Crystal	Symmetry	Case	Theory	Remark	Result
Cd2SeTe	P-4m2	+3% uniaxial strain along [100], other dimensions held	PBEsol	doubtful: the gap is so narrow that the bands may be inverted	effective mass of electrons 0.04 m_e
Cd₃Hg₃S₄Te₂	P3m1	-	PBEsol+D3(BJ)	doubtful: it includes the strain energy of another functional's geometry	formation enthalpy -0.32 eV/atom
RuCo₂Ni	Cm	-	PBEsol	-	mean atomic volume 11.1 Å³/atom
Ag₄CuAuV₂Te₈	I4̄m2	-	r2SCAN	-	mean atomic volume 31.1 Å³/atom
platinum dinitride (PtN₂)	Pa3̄	(111) plane strained biaxially by -0.5%	r2SCAN	-	effective mass of electrons 0.58 m_e
Ti₅Mo	P6/mmm	-	HSE06	-	calculated band gap Eg 0.00 eV
NaLiGeTeO6	R3	+2% biaxial strain in the (0001) plane	HSE06	-	calculated Eg (direct) 4.998 eV; directional harmonic mean hole mass ⟨1/mh*⟩⁻¹ 4.648 m_e; energy difference ΔE with respect to the unstrained lattice 9.618 meV atom⁻¹; avg. in-plane stress (+ = tension) 6.672 GPa
Sr4Pd8Bi3Sb	Fmm2	+1.5% biaxial strain in the (010) plane	r2SCAN	-	mean atomic volume 24.7 Å³/atom
MoRu₂Al₆	Fmmm	(001) plane strained biaxially by +0.5%	r2SCAN	-	density of states within about 0.2 eV of the Fermi energy 0.655 states/eV per atom; energy difference ΔE with respect to the unstrained lattice 0.683 meV atom⁻¹; avg. in-plane stress (+ = tension) 1.448 GPa
Sn3GeO8	C222	-	r2SCAN	-	Debye temperature (elastic) 458.0 K
ScTiPbN	P6₃mc	-	r2SCAN+SOC	-	mean atomic volume 16.1 Å³/atom
Ni₃Pt₄Cu	P4/mmm	+3% [001] uniaxial strain, lateral dimensions fixed	PBEsol+DMFT	-	max. long-lived d moment (PM state) 0.367 Bohr magnetons; maximum short-time (τ = 0) d-shell moment 1.064 Bohr magnetons; quasiparticle mass renormalisation 1.583